Computed values

- ordered ZnS0.5Se0.5 in P-4m2: DFT (PBE) bulk modulus 64 GPa
- CaMg2AsBi in P3m1: PET-OMat-S+D3(BJ) (machine-learned potential) bulk modulus 45 GPa
- WMo in Cmmm: r2SCAN meta-GGA bulk modulus 296 GPa
- PbSi5C6 in P3m1: GFN1-xTB (tight binding) bulk modulus 184 GPa